DFT results

With SevenNet-l3i5 (machine-learned potential), we obtain for Ni5FeCo4 (space group P4/mmm, #123) a lowest optical phonon frequency at Γ (imaginary shown as negative) of 98.78 cm-1. With DFT (PBEsol), we obtain for Sc3P2Bi (space group P6_3/mmc, #194) (-4.5% strain along the [0001] axis, no transverse cell relaxation) a computed bandgap energy of 0.0 eV. With r2SCAN meta-GGA, we obtain for MgCd5Se6 (space group C222, #21) an electron effective mass m* of 0.12 m_0. Calculations on CsNaO8BrCl (space group R3m) with DFT (PBEsol) yield an electron effective mass m* of 0.98 m_0. With MACE-MPA-0 (machine-learned potential), we obtain for V4AuAlC2 (space group P-6m2, #187) (remark: without LO-TO splitting) a highest optical phonon frequency at Γ of 523 cm-1. Calculations on Ag2GeS3 (space group Cm, #8) with WC yield a mean density of states in a window of roughly ±0.4 eV centred on E_F of 0.387 states/eV per atom. Calculations on PbGe3 (space group P-4m2, #115) with DFT (PBEsol) (remark: without LO-TO splitting) yield a highest optical phonon frequency at Γ of 241 cm-1. With optB88-vdW, we obtain for MoCu2 (space group I4/mmm, #139) a volume of 13 Å^3/atom. Calculations on Zn8S6TeSe (space group Pm, #6) with DFT (PBEsol) yield a computed smallest valence-to-conduction band gap at the same k-point of 1.692 eV. Calculations on BaZn2O3 (space group Immm, #71) with SevenNet-0 (machine-learned potential) yield a lowest optical phonon frequency at Γ (imaginary shown as negative) of 84.38 cm-1. Calculations on MnGaNO (space group Pca2_1, #29) with MACE-MPA-0 (machine-learned potential) (remark: not the ground state; without LO-TO splitting) yield a highest optical phonon frequency at Γ of 630 cm-1. Calculations on RbNa2MnO4 (space group I-4, #82) (constrained to the RbNa2ReO4 lattice) with HSE06 hybrid DFT yield a computed bandgap energy of 3.3 eV.